r²SCAN predicts that Sn<sub>5</sub>C<sub>4</sub>O (Immm) has an a of 3.422 Å, a lattice parameter b of 4.707 Å, a lattice constant c of 17.22 Å, a density of 7.875 g/cc, an average nearest-neighbour interatomic distance of 2.339 Å and a minimum first-shell distance around C of 2.327 Å.
HSE predicts that Sn<sub>2</sub>Ir<sub>2</sub>SeS (Pc) (+1.2% biaxial strain parallel to (010)) has an a of 6.385 Å, a lattice parameter b of 6.226 Å, a lattice constant c of 6.412 Å, a density of 10.32 g/cc, an average nearest-neighbour interatomic distance of 2.469 Å and a minimum first-shell distance around S of 2.353 Å.
r²SCAN gives NbMoSi (Pnma) (at 15 GPa) an a of 6.690 Å, a lattice parameter b of 3.304 Å, a lattice constant c of 7.925 Å, a density of 8.227 g/cc, an average nearest-neighbour interatomic distance of 2.476 Å and a minimum first-shell distance around Mo of 2.428 Å.
GGA-PBEsol predicts that Ni has an a of 3.463 Å, a density of 9.387 g/cc, an average nearest-neighbour interatomic distance of 2.449 Å and a shortest Ni nearest-neighbor distance of 2.449 Å. In experiments on Ni (Fm-3m), a = 3.52 Å and the density is 8.91 g/cm³ (300 K, bulk).
GGA-PBEsol gives Sn<sub>5</sub>SSe<sub>3</sub>Te (R3m) (pressurized to 2 GPa) an a of 4.184 Å, a lattice constant c of 50.95 Å, a density of 6.386 g/cc, an average nearest-neighbour interatomic distance of 2.930 Å, a minimum first-shell distance around Se of 2.939 Å and a maximum first-shell bond length around selenium of 2.949 Å.
r²SCAN gives Cd5Zn3Se6Te2 (R3m) an a of 4.274 Å, a lattice constant c of 84.86 Å, a density of 5.518 g/cc and an average nearest-neighbour interatomic distance of 2.592 Å.
r2SCAN+rVV10 gives InSbS<sub>2</sub> (R3m) (-0.75% biaxial strain parallel to (0001)) an a of 3.871 Å, a lattice constant c of 23.49 Å, a density of 4.913 g/cc, an average nearest-neighbour interatomic distance of 2.765 Å, a minimum first-shell distance around Sb of 2.670 Å and a maximum first-shell bond length around antimony of 2.857 Å.
r²SCAN predicts that the Ta-Mo compound TaMo<sub>3</sub> (Immm) (uniaxially strained by -2% along [001]) has an a of 3.201 Å, a lattice parameter b of 4.550 Å, a lattice constant c of 8.837 Å, a density of 12.10 g/cc, an average nearest-neighbour interatomic distance of 2.714 Å and a minimum first-shell distance around Ta of 2.757 Å.